DFT results

* adsorbed atomic C on Si-terminated Mo₃Si(110): rev-vdW-DF2 (remark: this method missed its lab check) ΔE_form (ref. CH₄(g) and H₂(g)) 2.40 eV
* interstitial chlorine in low-density amorphous InGaZnO₄ (5.53 g/cm³), at a site where it rests at charge -1 as a chloride ion, with Cl bonded to Zn at 2.32 Å, Fermi level at the conduction band minimum, against ½Cl2: DFT (r2SCAN) (remark: a learned potential made the glass; not checked against measurements; one site in one model) E_f (q = -1) -1.23 eV
* CH₃CH(CH₂)OH adsorbate on Co(0001): r²SCAN+rVV10//rev-vdW-DF2 (remark: the same calculation in rev-vdW-DF2 missed its lab check) ΔE_form with CH₄, H₂O and H₂ gases as the energy reference 2.19 eV
* CNH on C/Rh(111) at an C precoverage of 4.0 atoms/nm², 1.01 nm² cell: rev-vdW-DF2 (remark: this method missed its lab check on clean surfaces) ΔE_form with CH₄, NH₃ and H₂ gases as the energy reference 1.77 eV, shift in adsorption energy vs. the clean surface (positive if weaker) 0.28 eV
* HfN (Fm3̄m, cubic), neutral hafnium-site vacancy, rich limits set by the pure elements or spontaneous vacancies, ignoring other compounds: DFT (r2SCAN) (remark: not checked against measurements) Hf-rich formation energy 0.89 eV, N-rich formation energy 0.00 eV
* substitutional nitrogen impurity (N_O) in amorphous Ga₂O₃, at an O site originally bonded to Ga at 1.84 Å, Ga at 1.84 Å, Ga at 1.91 Å, Fermi level at the conduction band minimum, against ½N2 and ½O2: DFT (r2SCAN) (remark: a learned potential made the glass; not checked against measurements, and a related check on crystals missed; a single hole may be bound too weakly; one site in one model; may include the glass's own relaxation) E_f (q = 0) 4.16 eV
* cyclo[C(CHCH2)CHCHCHCH] adsorbed on Mo(110): r²SCAN+rVV10//rev-vdW-DF2 (remark: the same calculation in rev-vdW-DF2 missed its lab check) ΔE_form (ref. CH₄(g) and H₂(g)) 5.16 eV
* CH₃C(C)CH₂ on Al-terminated γ-TiAl(110): rev-vdW-DF2 (remark: this method missed its lab check) ΔE_form (ref. CH₄(g) and H₂(g)) 3.54 eV
* one added water molecule (whole or as two hydroxyls) in amorphous In-Ga oxide (In:Ga = 3:1), at a site beside a void where it rests at charge 0 as two hydroxyls, with O bonded to In at 2.15 Å, In at 2.24 Å, In at 2.39 Å, and O bonded to In at 2.24 Å, In at 2.27 Å, Fermi level at the conduction band minimum, against water vapour: DD-PBE0 (remark: a learned potential made the glass; not checked against measurements, and a related check on crystals missed; without dispersion; one site in one model) E_f (q = 0) -0.61 eV
* CH₃CHCHC adsorbate on Ni(111): RPBE//rev-vdW-DF2 (remark: the same calculation in rev-vdW-DF2 missed its lab check) ΔE_form (ref. CH₄(g) and H₂(g)) 5.05 eV
* SiH₃/CoSi(100) with mixed Co/Si termination: optB88-vdW//rev-vdW-DF2 (remark: the same calculation in rev-vdW-DF2 missed its lab check) ΔE_form (ref. SiH₄(g) and H₂(g)) -1.03 eV
* CH₃CO adsorbate on Ru(101̄1): optB88-vdW//rev-vdW-DF2 (remark: the same calculation in rev-vdW-DF2 missed its lab check) ΔE_form with CH₄, H₂O and H₂ gases as the energy reference 0.86 eV